Q: What does r2SCAN give for an O vacancy with 2 Al in place of Hf and Zr beside it near the interface of orthorhombic Hf0.5Zr0.5O2(100) on amorphous SiO2 (d = 0.3 Å from interface 1, in the o-Hf$_{0.5}$Zr$_{0.5}$O$_2$ region) (remark: one site in one model; involves a charge at which the stack's own anions bond to each other; the same calculation in HSE06 missed its lab check)?
A: The E(+2/0) − E$_v$, orthorhombic Hf$_{0.5}$Zr$_{0.5}$O$_2$ is 0.72 eV.

Q: What does TASK give for an O vacancy with 2 N in place of 2 O beside it near the interface of orthorhombic Hf0.5Zr0.5O2(100) on amorphous Al2O3 (0.0 Å into the a-Al$_2$O$_3$ from interface 1) (remark: one site in one model; a metastable level in HSE06; the defect moves or rebonds away from this site; includes a wider rearrangement of the stack; the same calculation in HSE06 missed its lab check)?
A: The E(+1/0) − E$_v$, orthorhombic Hf$_{0.5}$Zr$_{0.5}$O$_2$ is 2.04 eV.